Calculated properties

With G0W0@ωB97X-D3(BJ)//ωB97X-D3(BJ), we obtain for gaseous GaMe2Br (name: bromodimethylgallium) (remark: not checked against measurements) a binding energy of occupied level 8 (counted from the highest, with levels of like energy grouped) of 22.4 eV, a binding energy of occupied level 9 (counted from the highest, with levels of like energy grouped) of 23.3 eV and a binding energy of occupied level 10 (counted from the highest, with levels of like energy grouped) of 26.4 eV. Calculations on gaseous Si(CF3)F (name: fluoro(trifluoromethyl)silicon) with G0W0@ωB97X-D3(BJ)//ωB97X-D3(BJ) (remark: not checked against measurements) yield a binding energy of occupied level 8 (counted from the highest, with levels of like energy grouped) of 20.3 eV, a binding energy of occupied level 9 (counted from the highest, with levels of like energy grouped) of 23.5 eV, a binding energy of occupied level 10 (counted from the highest, with levels of like energy grouped) of 38.0 eV and a binding energy of occupied level 11 (counted from the highest, with levels of like energy grouped) of 40.5 eV. Calculations on gaseous SnCl2(CO) (name: carbonyldichlorotin) with G0W0@ωB97X-D3(BJ)//ωB97X-D3(BJ) (remark: not checked against measurements) yield a binding energy of occupied level 8 (counted from the highest, with levels of like energy grouped) of 16.4 eV, a binding energy of occupied level 9 (counted from the highest, with levels of like energy grouped) of 17.7 eV, a binding energy of occupied level 10 (counted from the highest, with levels of like energy grouped) of 20.5 eV, a binding energy of occupied level 11 (counted from the highest, with levels of like energy grouped) of 24.0 eV, a binding energy of occupied level 12 (counted from the highest, with levels of like energy grouped) of 24.5 eV and a binding energy of occupied level 13 (counted from the highest, with levels of like energy grouped) of 36.7 eV. With G0W0@ωB97X-D3(BJ)//ωB97X-D3(BJ), we obtain for gaseous AlH2(NCO) (name: dihydrido(isocyanato)aluminium) (remark: not checked against measurements) a binding energy of occupied level 8 (counted from the highest, with levels of like energy grouped) of 28.8 eV and a binding energy of occupied level 9 (counted from the highest, with levels of like energy grouped) of 33.8 eV. With G0W0@ωB97X-D3(BJ)//ωB97X-D3(BJ), we obtain for gaseous InF2I (name: difluoroiodoindium) (remark: not checked against measurements) a binding energy of occupied level 8 (counted from the highest, with levels of like energy grouped) of 26.5 eV and a binding energy of occupied level 9 (counted from the highest, with levels of like energy grouped) of 35.2 eV. Calculations on gaseous GeF(OH)3 (name: fluorotrihydroxygermane) with G0W0@ωB97X-D3(BJ)//ωB97X-D3(BJ) (remark: not checked against measurements) yield a binding energy of occupied level 8 (counted from the highest, with levels of like energy grouped) of 20.3 eV, a binding energy of occupied level 9 (counted from the highest, with levels of like energy grouped) of 31.7 eV, a binding energy of occupied level 10 (counted from the highest, with levels of like energy grouped) of 32.4 eV and a binding energy of occupied level 11 (counted from the highest, with levels of like energy grouped) of 36.5 eV. With G0W0@ωB97X-D3(BJ)//ωB97X-D3(BJ), we obtain for gaseous InMe2(dmp) (name: (3-dimethylaminopropyl)dimethylindium (DADI)) (remark: not checked against measurements) a binding energy of occupied level 8 (counted from the highest, with levels of like energy grouped) of 13.2 eV, a binding energy of occupied level 9 (counted from the highest, with levels of like energy grouped) of 13.8 eV, a binding energy of occupied level 10 (counted from the highest, with levels of like energy grouped) of 14.6 eV, a binding energy of occupied level 11 (counted from the highest, with levels of like energy grouped) of 15.1 eV, a binding energy of occupied level 12 (counted from the highest, with levels of like energy grouped) of 16.0 eV and a binding energy of occupied level 13 (counted from the highest, with levels of like energy grouped) of 16.9 eV.